Simulation summary

rhombohedral AuPbAs (R3m) by r²SCAN => formation energy 0.14 eV/atom
tetragonal Cd2SSe (I-42d) by PET-OMat-S (machine-learned potential) => volume 28.0 Å³/atom
beta-SrCN2 by BEEF-vdW => computed smallest direct gap 4.137 eV
orthorhombic In4AlPAs4 (Imm2), at 1.5 GPa by evGW@r²SCAN => computed smallest direct gap 1.152 eV
MgCd3S4 (P-43m) by GGA-PBEsol => Poisson's ratio (Hill average) 0.369, longitudinal speed of sound in a polycrystal 4.462 km/s, transverse speed of sound in a polycrystal 2.036 km/s, elastic Debye temperature 236.0 K
Mo2Ru2CN (Pm) by vdW-DF2 => density of states within about 0.2 eV of the Fermi level 0.630 states/eV per atom
NaBiSSe (R3m) by GGA-PBEsol => long-wavelength refractive index (mean over directions) 3.107
NaLi3B2F10 (C2/m), -0.5% biaxial strain in the (001) plane by HISS => computed smallest direct gap 10.96 eV, energy relative to the unstrained cell 0.155 meV/atom, mean in-plane stress, positive in tension -0.459 GPa
hexagonal SnCN2 (P63/mmc) by PBEsol+SOC => density of states within about 0.2 eV of the Fermi level 0.057 states/eV per atom
tetragonal AgAu5Cd2 (I4/mmm) by r²SCAN => formation energy -0.15 eV/atom
rhombohedral CdMg2S2Se (R3m), at 2 GPa by HSE => volume 23.9 Å³/atom
Ti2Mo2Se5Te3 (P3m1), +2% biaxial strain in the (0001) plane by r²SCAN+rVV10 => lattice constant a 3.548 Å, lattice constant c 26.50 Å, density 6.124 g/cm³, mean distance to the nearest neighbour 2.613 Å, shortest distance from Mo to its first shell of neighbours 2.573 Å, longest distance from Mo to its first shell of neighbours 2.734 Å
cubic TiFeIrGa (F-43m) by SOGGA => density of states within about 0.4 eV of the Fermi level 0.346 states/eV per atom
rhombohedral HfSH2 (R-3m) by HSE06+D3(BJ) => volume 11.3 Å³/atom
trigonal LaMgNi2Ga2 (P-3m1), at 9 GPa by r²SCAN+rVV10 => density of states within about 0.2 eV of the Fermi level 0.527 states/eV per atom
rhombohedral Al7As2Sb5 (R3m) by GGA-PBEsol => elastic constant C13 31.37 GPa, elastic constant C33 112.4 GPa, elastic constant C44 27.36 GPa, Poisson's ratio (Hill average) 0.271, Vickers hardness (empirical estimate) 4.676 GPa, longitudinal speed of sound in a polycrystal 4.897 km/s
trigonal MgZn7O8 (P3m1), +1.5% biaxial strain in the (0001) plane by r²SCAN => strain normal to the (0001) plane -1.606 %
tetragonal BaAgSn3 (I4mm), on the lattice of BaCuSn3 by GGA-PBEsol => density of states within about 0.2 eV of the Fermi level 0.235 states/eV per atom
Ni4Au (C2/m), on the lattice of Pt4Au by GGA-PBEsol => density of states within about 0.2 eV of the Fermi level 1.903 states/eV per atom, spin polarisation near the Fermi level -80.44 %, largest spin moment on one atom 0.759 μB
Mg2Sc2MoWO8 (C2/m) by r²SCAN (remark: not the ground state; doubtful) => mean electron effective mass 0.38 m_e
orthorhombic LiSb3O4Cl2 (Amm2), +2% biaxial strain in the (100) plane by MACE-MPA-0 (machine-learned potential) => volume 17.8 Å³/atom
tetragonal Ga2AlBN4 (P-42m) by HSE => computed band gap 4.27 eV
rhombohedral Sc3Al2N5 (R-3m) by SCAN0 => computed band gap 2.58 eV
rhombohedral HfCl2 (R3m) by HSE06+D3 => highest zone-centre vibration of the computed cell 321.4 cm⁻¹
rhombohedral CdGaSbTe (R3m) by B3PW91 => computed band gap 0.87 eV
ZrRuAl2 (F-43m) by SCAN => mean electron effective mass 0.27 m_e
orthorhombic WCrO4 (Immm) by GGA-PBEsol (remark: doubtful: the cell's symmetry or starting geometry may have kept it from a lower structure) => lattice constant a 5.644 Å
Mg2SeTe (P4/mmm) by PET-MAD-S 1.6+D3(BJ) (machine-learned potential) => volume 23.0 Å³/atom
CaGeO3 perovskite (Pnma), -1.5% biaxial strain in the (100) plane by HSE => computed smallest direct gap 4.294 eV
tetragonal PdNi2Al (P4/mmm), -1% uniaxial strain along [001] by PBEsol+DMFT => largest lasting moment of a d shell in the paramagnet 0.227 μB, largest instantaneous moment of a d shell 1.006 μB, mass enhancement of the quasiparticles 1.849
trigonal Hg2Be2SSe3 (P3m1) by B3LYP => computed band gap 1.27 eV
rhombohedral TeS2 (R-3m), -3% biaxial strain in the (0001) plane, other dimensions held by PET-OMAD-S+D3(BJ) (machine-learned potential) (remark: doubtful: it relaxed to a cell whose proportions differ from the given one's by over 8%) => energy relative to the unstrained cell 13.85 meV/atom, mean in-plane stress, positive in tension -3.430 GPa